r2SCAN+rVV10 run on amorphous Si2N2O with 1.7 NH2, 3.4 OH and 3.4 NH per nm², etch step (*N)(*O)2Si(NH2) + HF(g) + HF(g) → (*N)(*O)SiF(NH2) + *OH + HF(g) (HF breaking the Si-O back bond, with a second HF as the proton's relay), at the Si that starts bonded to O at 1.63, O at 1.64, N at 1.71 and N at 1.72 Å, whose 1.63 Å bond breaks, 1.18 nm² cell (remark: its edge-sharing tetrahedra may be unusually reactive; one patch of a glass that a learned potential made; one site of one small amorphous model; the surface is metastable, as it has a lower form) finished: ZPE correction to the reaction energy (separated reactants → separated products) = 0.12 eV
r2SCAN+rVV10 run on amorphous WO3 network, reaction W-O + HF → W-F + H-O of one molecule with one W-O bond, scissile bond of 1.76 Å chosen to give a low-energy product, attacked W center 5-fold coordinated by O, departing O 2-fold by W with a bond angle of 126° (remark: a learned potential made the glass; its cells are open ones, with large voids; the molecule falls apart with no barrier) finished: ΔZPE of reaction (vs. free molecule + bare glass) = 0.11 eV